Computed values

We ran r²SCAN on B1 Be2 N4 P1 (I-4) and found that its net magnetic moment μ is 0.00 Bohr magnetons per atom.